DFT results

| formula | symmetry | case | method | remark | Mo-rich equilibrium activation enthalpy of diffusion via V_Mo, with its most stable site as the zero of energy [eV] | Q (V_Mo mechanism, equilibrium, C-rich, from the most stable site) [eV] |
|---|---|---|---|---|---|---|
| Mo2C | Pbcn, No. 60 | In in solid solution, rich limits set by the pure elements or spontaneous vacancies, ignoring other compounds | RPBE on r²SCAN geometries | the same calculation in r2SCAN missed its lab check | 4.87 | 4.60 |